| Formula | Space group | System | Functional | Result |
|---|---|---|---|---|
| calcium iridium boride (CaIr2B2) | - | thin (010)-oriented layer, t ≈ 9 Å, outermost Ca atoms replaced with Mg | DFT (PBEsol) | ⟨dNN⟩ 2.162 Å; separation of the outermost nuclei along the surface normal 7.530 Å; first-neighbor distance from a substitutional site to the film's host atoms 2.763 Å |
| ordered Hg0.4Zn0.6S | Imm2 | (100) surface plane, 7.8 Å thick film | HSE06 hybrid DFT | ⟨dNN⟩ 2.332 Å; height difference between the highest and lowest nuclei in the film 6.502 Å; shortest interatomic distance 2.274 Å |